Simulation summary

When charge-compensated Al/Gd co-doped polar orthorhombic HfO₂ (Pca2_1) with Al on 3.12% and Gd on 3.12% of cation sites and vacancies on 1.56% of O sites (stress-free, one quasi-random Hf30AlGdO63 cell, uniform polarization reversal with oxygen crossing the cation planes, through Pbcm) is calculated with LDA (remark: not checked against measurements), the energy barrier to polarisation reversal, ΔEb is 141.5 meV per formula unit, the energy of the switched state relative to the initial state, with the dopant sites unchanged is -1.0 meV per formula unit and the Psp (half the switching charge along c) is 69.4 μC/cm2. We ran HSE06 on r²SCAN+rVV10 geometries on orthorhombic Pca2₁ Hf₀.₅Zr₀.₅O₂ ((001) film at 0% biaxial strain, one quasi-random Hf16Zr16O64 cell, uniform polarization reversal with oxygen crossing the cation planes, through Pbcm) (remark: not checked against measurements) and found that its energy barrier to polarisation reversal, ΔEb is 183.8 meV per formula unit. We ran PBEsol on wurtzite GaN with Zn on 16.7% of the cation sites and Ta on 8.33% of the cation sites (stress-free, one quasi-random Ga36Zn8Ta4N48 cell, uniform polarization reversal through the layered hexagonal structure) (remark: not checked against measurements) and found that its energy barrier to polarisation reversal, ΔEb is 352.2 meV per formula unit, its energy of the switched state relative to the initial state, with the dopant sites unchanged is 1.2 meV per formula unit and its Psp (half the switching charge along c) is 131.2 μC/cm2. When Pca2₁ Hf₀.₅Zr₀.₅O₂ with 6.25% Ti on the cation sites ((111) film at -2% biaxial strain, one quasi-random Hf15Zr15Ti2O64 cell, uniform polarization reversal through the tetragonal structure) is calculated with r²SCAN+rVV10 (remark: not checked against measurements), the energy barrier to polarisation reversal, ΔEb is 47.3 meV per formula unit, the energy of the switched state relative to the initial state, with the dopant sites unchanged is -0.4 meV per formula unit, the Psp (half the switching charge along c) is 58.2 μC/cm2 and the spontaneous polarization along the film normal is 34.7 μC/cm2. We ran r²SCAN+rVV10 on Al-doped, O-deficient Pca2_1 HfO₂ with Al on 6.25% of cation sites and O vacancies on 1.56% (charge-compensating) plus 1.56% (uncompensated) of the O sites (stress-free, one quasi-random Hf30Al2O62 cell, uniform polarization reversal with the polar and spacer layers swapping roles) (remark: not checked against measurements) and found that its energy barrier to polarisation reversal, ΔEb is 73.8 meV per formula unit, its energy of the switched state relative to the initial state, with the dopant sites unchanged is 45.8 meV per formula unit and its Psp (half the switching charge along c) is 45.9 μC/cm2. When polar orthorhombic (Pca21) ZrO2 with Sr on 3.12% of the cation sites and compensating vacancies on 1.56% of the O sites ((111) film at -3% biaxial strain, one quasi-random Zr31SrO63 cell, lowest unconstrained path found for polarization reversal in 32 formula units) is calculated with PBEsol (remark: not checked against measurements; the path passes a structure below both polar states), the energy barrier to polarisation reversal, ΔEb is 18.0 meV per formula unit. When Er-doped wurtzite AlN with Er on 50% of cation sites (stress-free, one quasi-random Al24Er24N48 cell, uniform polarization reversal through the layered hexagonal structure) is calculated with PBEsol (remark: not checked against measurements), the energy barrier to polarisation reversal, ΔEb is 108.2 meV per formula unit, the energy of the switched state relative to the initial state, with the dopant sites unchanged is 6.9 meV per formula unit and the Psp (half the switching charge along c) is 85.9 μC/cm2. When orthorhombic Pca2₁ ZrO₂ (stress-free, uniform polarization reversal with the polar and spacer layers swapping roles) is calculated with RPA@r²SCAN on r²SCAN+rVV10 geometries (remark: not checked against measurements; the band's highest image may be no saddle; another path to the same state is lower), the energy barrier to polarisation reversal, ΔEb is 101.7 meV per formula unit. We ran PBEsol on polar orthorhombic (Pca21) HfO2 with Te on 6.25% of the cation sites (stress-free, one quasi-random Hf30Te2O64 cell, uniform polarization reversal through the tetragonal structure) (remark: not checked against measurements; the tetragonal structure is distorted) and found that its energy barrier to polarisation reversal, ΔEb is 95.9 meV per formula unit, its energy of the switched state relative to the initial state, with the dopant sites unchanged is 2.2 meV per formula unit and its Psp (half the switching charge along c) is 50.3 μC/cm2. We ran r2SCAN on Sc-doped wurtzite AlN with Sc on 4.17% of cation sites (stress-free, one quasi-random Al46Sc2N48 cell, uniform polarization reversal through the layered hexagonal structure) (remark: not checked against measurements) and found that its energy barrier to polarisation reversal, ΔEb is 213.7 meV per formula unit and its energy of the switched state relative to the initial state, with the dopant sites unchanged is 0.0 meV per formula unit. We ran HSE06 on r²SCAN+rVV10 geometries on wurtzite AlN with Lu on 16.7% of the cation sites ((0001) film at -3% biaxial strain, one quasi-random Al40Lu8N48 cell, uniform polarization reversal through the layered hexagonal structure) (remark: not checked against measurements) and found that its energy barrier to polarisation reversal, ΔEb is 614.5 meV per formula unit. We ran LDA on scandium-doped Hf₀.₅Zr₀.₅O₂ in the polar Pca2_1 phase, Sc on 6.25% of cation sites with compensating V_O on 1.56% of O sites ((111) film at -2% biaxial strain, one quasi-random Hf15Zr15Sc2O63 cell, uniform polarization reversal with oxygen crossing the cation planes, through Pbcm) (remark: not checked against measurements) and found that its energy barrier to polarisation reversal, ΔEb is 131.1 meV per formula unit, its energy of the switched state relative to the initial state, with the dopant sites unchanged is 8.9 meV per formula unit and its Psp (half the switching charge along c) is 65.7 μC/cm2. When layer-doped Pca21 HfO₂ (Al cation fraction 12.5%, adjacent cation planes parallel to the ab plane filled in succession, charge compensated by vacancies on 3.12% of the O sublattice) (stress-free, Hf28Al4O62 cell, uniform polarization reversal with oxygen crossing the cation planes, through Pbcm) is calculated with r²SCAN+rVV10 (remark: not checked against measurements), the energy barrier to polarisation reversal, ΔEb is 121.4 meV per formula unit, the energy of the switched state relative to the initial state, with the dopant sites unchanged is 0.0 meV per formula unit and the Psp (half the switching charge along c) is 74.7 μC/cm2. When wurtzite Al₀.₆₇Sc₀.₃₃N with 4.17% Zn and 4.17% Ti on the cation sublattice (stress-free, one quasi-random Al28Sc16Ti2Zn2N48 cell, uniform polarization reversal through the layered hexagonal structure) is calculated with r²SCAN+rVV10 (remark: not checked against measurements; probably an upper bound), the energy barrier to polarisation reversal, ΔEb is 59.1 meV per formula unit. When Dy-doped wurtzite AlN with Dy on 4.17% of cation sites (stress-free, one quasi-random Al46Dy2N48 cell, uniform polarization reversal through the layered hexagonal structure) is calculated with r²SCAN+rVV10 (remark: not checked against measurements), the energy barrier to polarisation reversal, ΔEb is 228.8 meV per formula unit, the energy of the switched state relative to the initial state, with the dopant sites unchanged is 0.0 meV per formula unit and the Psp (half the switching charge along c) is 131.7 μC/cm2. We ran PBEsol on polar orthorhombic (Pca21) ZrO2 with Ge on 9.38% of the cation sites (stress-free, one quasi-random Zr29Ge3O64 cell, lowest unconstrained path found for polarization reversal in 32 formula units) (remark: not checked against measurements; the polar phase is strongly distorted; the path passes a structure below both polar states) and found that its energy barrier to polarisation reversal, ΔEb is 2.5 meV per formula unit.